DFT results

## NiRuP (space group P-62m)
DFT (r2SCAN) results
incompressibility: 245 GPa

## Y₂Pd₆B(10-11) surface (space group R-3m)
DFT (r2SCAN) results
WF: 4.41 eV

## Ag₃V(SO₄)₃ (space group P-1)
DFT (r2SCAN) results
formation enthalpy: -1.35 eV/atom

## La3MoO6 (space group R-3)
r2SCAN+U+rVV10 results
formation enthalpy: -3.31 eV/atom